[BEEF-vdW] Mn₂Pd₄InSn [R3̄m, rhombohedral], spins alternating (0001) planes: volume = 17.0 Å³/atom